DFT results

Calculations on the (100) Hf3CSb surface [Cmcm, orthorhombic] (thickness t = 3.5 Å) with GGA-PBEsol yield a γ_surf of 2.15 J m-2.
Calculations on the Ta-Fe-Pt compound TaFe2Pt [I-4m2, tetragonal] with r²SCAN yield a magnetic moment of 1.02 μ_B/atom.
Calculations on Hg substituting for In in rock-salt InN [Fm-3m] (1 in 16) with GGA-PBEsol yield a calculated highest occupied to lowest unoccupied eigenvalue gap of 0.000 eV.
Calculations on Er incorporated on the Mo sublattice (ErMo) in MgMoN2 (magnesium molybdenum nitride) [P6_3/mmc, hexagonal] (site fraction 1/8) with mBEEF (remark: doubtful: it includes the strain energy of another functional's geometry) yield a substitution energy of 2.96 eV.
Calculations on the (001) Ca2BN2Cl surface [Pnma, orthorhombic] (thickness t = 9.0 Å) with GGA-PBEsol yield an ionization potential of 3.18 eV.
With PET-OMAD-S (machine-learned potential), we obtain for Re incorporated on the Si sublattice (ReSi) in 1T-silicon ditelluride (site fraction 1/9) (remark: doubtful: it includes the strain energy of another functional's geometry) a substitution energy of 0.64 eV.
With SCAN+rVV10, we obtain for the (10-10) surface of TiTaAl [P63/mmc] (15.8 Å film) a density of states within about 0.2 eV of the Fermi energy of 0.621 states/eV per atom.
Calculations on a (110)-oriented surface of Ru-Ir compound RuIr5 [P4/mmm, tetragonal] (thickness t = 5.7 Å) with PET-OMat-S (machine-learned potential) yield a γ_surf of 3.00 J m-2.
With GGA-PBEsol, we obtain for Ta7Rh6 [R-3m] a second-order elastic constant C33 of 464.5 GPa, a second-order elastic constant C44 of 87.18 GPa, a Hill-averaged Poisson ratio of 0.300, a vL (polycrystal) of 5.253 km s⁻¹, an aggregate shear-wave velocity VS of 2.807 km s⁻¹ and a Debye temperature from elastic constants of 372.0 K.
Calculations on the Au-Sn compound Au8Sn [I4/mmm, tetragonal] with r²SCAN+SOC yield an E_f of 0.02 eV per atom.
Calculations on silicon mononitride [Pnnm, orthorhombic] with SCAN yield a lowest photon energy hν with α ≥ 10 μm⁻¹ of 3.631 eV, a power reflection coefficient at 589 nm of 15.63 %, a refractive index at 589 nm of 2.308, an absorption index k at 589 nm of 0.000, a refractive index at 193 nm of 2.182 and an absorption index k at 193 nm of 0.766. Experiment gives SiN (phase not stated) a refractive index of 2.2 (at 1550 nm, LPCVD film, nominal composition).
Calculations on a neutral Te-on-S antisite defect (TeS) (site 3 of 3) in ordered In0.5Ga0.5S0.75Te0.25 [P3m1, trigonal] (32-atom cell, chemical potentials of the pure elements) with r²SCAN+D4 yield an energy of formation of 0.53 eV.